Calculated properties

- Mg2PdSr (No. 63): r²SCAN rms displacement along one axis at 0 K (Sr) 0.048 Å, rms displacement along one axis at 0 K (Mg) 0.064 Å, rms displacement along one axis at 0 K (Pd) 0.045 Å
- technetium trioxide fluoride (No. 14), holes: HSE06 with spin–orbit coupling (remark: The holes are so heavy that they may hop rather than move in bands, which the calculation assumes) Seebeck coefficient at 900 K (doping 1e+18 per cm³) 852 μV/K, Seebeck coefficient at 900 K (doping 1e+19 per cm³) 653 μV/K, Seebeck coefficient at 900 K (doping 1e+20 per cm³) 455 μV/K, Seebeck coefficient at 900 K (doping 1e+21 per cm³) 256 μV/K
- barium diuranate (No. 141): r²SCAN hole Frohlich coupling 8.24, mean longitudinal polar phonon 46 meV
- BaAlGeF (P4/nmm): r²SCAN with spin–orbit coupling (remark: The undoped crystal's own electrons and holes change the coefficient by 10 μV/K or more up to 10²⁰ per cm³ at 300 K, up to 10²¹ at 600 K and up to 10²¹ at 900 K, and the second set's often at heavier doping and lower temperature too. Those values hang on the overlap, and on giving electrons and holes the same relaxation time. r2SCAN can close a real gap. HSE06 gives these bands no gap) undoped carriers of each sign (300 K) 1.2e+20 per cm³, undoped carriers of each sign (600 K) 1.9e+20 per cm³, undoped carriers of each sign (900 K) 2.5e+20 per cm³
- Ce2S3U (No. 164): r²SCAN formation energy -2.1 eV per atom
- beta-triboron silicide: r²SCAN with spin–orbit coupling undoped Seebeck coefficient (a, 900 K) 308 μV/K, undoped Seebeck coefficient (b, 900 K) -829 μV/K, undoped Seebeck coefficient (c, 900 K) -31 μV/K
- AuO3Y (No. 11), absolute temperature 300 K: r²SCAN frequency below which heat is carried (50%) 70 cm-1, frequency below which heat is carried (90%) 183 cm-1
- vanadyl arsenate (No. 62), electrons: HSE06 with spin–orbit coupling (remark: The electrons are so heavy that they may hop rather than move in bands, which the calculation assumes) Seebeck coefficient at 600 K (doping 1e+18 per cm³) -775 μV/K, Seebeck coefficient at 600 K (doping 1e+19 per cm³) -576 μV/K, Seebeck coefficient at 600 K (doping 1e+20 per cm³) -378 μV/K, Seebeck coefficient at 600 K (doping 1e+21 per cm³) -178 μV/K
- Ba2BiO4 (No. 1): HSE06 with spin–orbit coupling undoped Seebeck coefficient with scattering by density of states (300 K) -290 μV/K, undoped Seebeck coefficient with scattering by density of states (600 K) -130 μV/K, undoped Seebeck coefficient with scattering by density of states (900 K) -93 μV/K
- spinel MgO4Rh2, holes: HSE06 with spin–orbit coupling Seebeck coefficient at 900 K (doping 1e+18 per cm³) 882 μV/K, Seebeck coefficient at 900 K (doping 1e+19 per cm³) 684 μV/K, Seebeck coefficient at 900 K (doping 1e+20 per cm³) 486 μV/K, Seebeck coefficient at 900 K (doping 1e+21 per cm³) 288 μV/K
- dicalcium plumbide (No. 62), absolute temperature 600 K: r²SCAN cubic forces at classical thermal displacements percent of harmonic 27, four phonon percent of heat carrying phonons scattering 13, tunnelling percent of conductivity 19
- Ga2SnSe4 (Cccm), electrons: r²SCAN with spin–orbit coupling Seebeck coefficient at 900 K (doping 1e+18 per cm³) -686 μV/K, Seebeck coefficient at 900 K (doping 1e+19 per cm³) -488 μV/K, Seebeck coefficient at 900 K (doping 1e+20 per cm³) -294 μV/K, Seebeck coefficient at 900 K (doping 1e+21 per cm³) -122 μV/K